DFT results

Formula & Symmetry & System & Theory & Remark & Isotropic ⁸⁹Y hyperfine coupling a [MHz] & Axial ⁸⁹Y hyperfine coupling b (A∥ = a + 2b) [MHz] \\
\hline
cubic Y$_2$O$_3$ & Ia$\bar{3}$, no. 206 & Hf–Zr complex (HfY–ZrY), charge +1, spin 1/2, on the Y site with 6 O at a mean 2.28 Å and the Y site with 6 O at a mean 2.28 Å, about C1 symmetry, nucleus: Y with 6 O at 2.24 to 2.36 Å, 3.83 Å from the atom with the most spin & r2SCAN on HSE06 geometries & hardly checked against measurements for such a metal; the isotropic part lacks core polarization & -3.64 & -1.86 \\
monoclinic ZrO2 & P21/c & C on O's site next to Y on Zr's site, charge +2, spin 1/2, on the O site with 3 Zr at a mean 2.09 Å, about C1 symmetry, nucleus: Y with 6 O at 2.15 to 2.30 Å and 1 C at 2.67 Å, part of the defect, 2.67 Å from the atom with the most spin & hybrid DFT (HSE06) & the isotropic part lacks core polarization & 1.86 & -0.23 \\
monoclinic HfO$_2$ & P2$_1$/c, no. 14 & Y–Cu complex (Y$_{Hf}$–Cu$_{i}$), charge +1, spin 1/2, about C1 symmetry, nucleus: Y with 7 O at 2.16 to 2.34 Å, part of the defect, 3.0 Å from the atom with the most spin & DD-PBE0 on HSE06 geometries & hardly checked against measurements for such a metal; the isotropic part lacks core polarization & 1.09 & 0.05 \\
anatase (TiO$_2$) & - & Y–Y complex (YTi–YTi), charge -1, spin 1/2, about C1 symmetry, nucleus: Y with 6 O at 2.09 to 2.37 Å, part of the defect, 2.37 Å from the atom with the most spin & DD-PBE0 on HSE06 geometries & the isotropic part lacks core polarization & 3.88 & -0.38 \\
hexagonal La2O3 & P-3m1 & Y on La's site next to interstitial O, charge -1, spin 1/2, about Cs symmetry, nucleus: Y with 7 O at 2.17 to 3.03 Å, part of the defect, 2.17 Å from the atom with the most spin & r2SCAN on HSE06 geometries & this charge is never the stable one; the isotropic part lacks core polarization & 1.45 & -0.91 \\
alpha-Al$_2$O$_3$ & R$\bar{3}$c, no. 167 & F–Y complex (FO–YAl), charge 0, spin 1/2, about C1 symmetry, nucleus: Y with 6 O at 2.08 to 2.97 Å and 1 F at 2.12 Å, part of the defect and with the most spin & hybrid DFT (HSE06) & hardly checked against measurements for such a metal; this charge is never the stable one; the orbital term is left out, and may be large; the isotropic part lacks core polarization & -51.4 & -6.46 \\
ordered Hf$_{0.5}$Zr$_{0.5}$O$_2$ & Pc, no. 7 & W–Y complex (WHf–YZr), polar orthorhombic phase, Hf and Zr in alternate (001) planes, charge -1, spin 1, about C1 symmetry, nucleus: Y with 8 O at 2.18 to 3.06 Å, part of the defect, 3.74 Å from the atom with the most spin & r2SCAN on HSE06 geometries & hardly checked against measurements for such a metal; the isotropic part lacks core polarization & -0.25 & -0.11 \\